According to revTPSS, In3Sn2PbSb3 (space group R3) (remark: doubtful: it includes the strain energy of another functional's geometry) has a ΔH_f of 0.01 eV/atom.

At the r²SCAN level, Pd2AgZn (space group P-1) shows an average volume per atom of 15.1 Å3/atom.